First-principles data

| compound | space group | system | functional | remark | quadrupole coupling eQVzz/h of ⁶⁹Ga [MHz] | net spin on the atom (in its Voronoi cell) [electrons] |
|---|---|---|---|---|---|---|
| wurtzite GaN | P63mc | nearest-neighbor Ca_Ga–Fe_Ga pair, charge +1, spin 5/2, about Cs symmetry, nucleus: Ga with 4 N at 1.94 to 1.97 Å, 3.17 Å from the atom with the most spin, mean of 2 alike | DD-PBE0 on HSE06 geometries | the ground state is unsure | 8.17 | 0.009 |